Calculated properties

Calculations on the reaction HfCp2Cl2 → C10H9Cl2Hf* + H* (by C-H scission; HfCp2Cl2 = dichlorobis(cyclopentadienyl)hafnium) at a full inhibitor layer of acetic acid (bound by AcOH → C2H3O2* + ½ H2; 7.6 per nm²), less one molecule per cell, on bare Ru(0001) surface (lateral cell area: 1.57 nm²) with optB88-vdW//r2SCAN+rVV10 (remark: not checked against measurements) yield an ETS relative to the separated reactants of 2.11 eV, an activation barrier relative to the adsorbed state of 2.75 eV, an ETS(inhibited) − ETS(uninhibited), each at its best site of 3.49 eV and a ΔE_rxn (separated reactants → adsorbed products) of 1.91 eV.